Computed values

formula, case, theory, Ge-Cl distance at the transition state (a bond that the reaction forms) [Å], Ge-H distance at the transition state (a bond that the reaction forms) [Å], chlorine–hydrogen separation in the transition state for the bond that breaks [Å], scissile Ge–Ge bond length in the transition-state geometry [Å], lower-bound value of the transition structure's imaginary frequency [1/cm]
"Ge(100)-(2×1), with one I on each dimer atom", "etch step (*Ge)2(*GeI)GeI + HCl(g) → (*Ge)2GeICl + *GeHI (HCl breaking the Ge-Ge dimer bond), 1.28 nm² cell", r2SCAN+rVV10, 3.14, 1.84, 1.89, 3.06, 697